## Cu3SbSe4 (Pmn21)
r2SCAN results
orbital-resolved DOS at EF for Cu 3d (eV⁻¹ per Cu atom): 0.17
orbital-resolved DOS at EF for Sb 5s (eV⁻¹ per Sb atom): 0.19
orbital-resolved DOS at EF for Sb 5p (eV⁻¹ per Sb atom): 0.029
orbital-resolved DOS at EF for Se 4p (eV⁻¹ per Se atom): 0.28

## η-carbide-type Ti3Cu3O
r2SCAN results
orbital-resolved DOS at EF for Ti 3d (eV⁻¹ per Ti atom): 1.01
orbital-resolved DOS at EF for Cu 3d (eV⁻¹ per Cu atom): 0.15
orbital-resolved DOS at EF for O 2p (eV⁻¹ per O atom): 0.040